| Compound | Space group | Functional | Remark | Energy of formation [eV per atom] |
|---|---|---|---|---|
| magnesium zinc telluride MgZn2Te3 | P31m, No. 157 | DFT (PBEsol) | - | -0.52 |
| Cs2Cd2F4BrCl | I4mm | WC | - | -2.19 |
| copper(I) tetrabromoaluminate | I-4, No. 82 | DFT (PBEsol) | - | -0.97 |
| intermetallic Mg3TiAg4 | P4/mmm, No. 123 | DFT (PBEsol) | - | -0.14 |
| intermetallic HfCuNi | I4mm, No. 107 | AM05 | - | -0.35 |
| CaInN | P4/nmm | r2SCAN+rVV10 | - | -0.73 |
| AlZr4InC2 | P-6m2 | OFR2 | - | -0.80 |
| Sc3NiAu2 | P4/mmm | optB88-vdW | - | -0.76 |
| Ga3AlN3Sb | Cm, No. 8 | BEEF-vdW | - | -0.14 |
| intermetallic Rh3Ga | Pm-3m, No. 221 | MACE-MPA-0 (machine-learned potential) | - | -0.29 |
| ordered CsSbS0.5Se1.5 | P1, No. 1 | HSE06 hybrid DFT | - | -0.79 |
| RuFe2YLa2Si6 | C2/m, No. 12 | WC | - | -0.68 |
| RbCs4AuP2 | R-3m | PET-MAD-S 1.6+D3(BJ) (machine-learned potential) | - | -0.47 |
| intermetallic Pt2Pd2Hg | Immm, No. 71 | PET-OMat-S (machine-learned potential) | - | 0.01 |
| Pb4Sn2S3Se3 | C2/m | DFT-LDA | doubtful: it includes the strain energy of another functional's geometry | -0.49 |
| Ti2CN | P3m1, No. 156 | r2SCAN+SOC | - | -1.53 |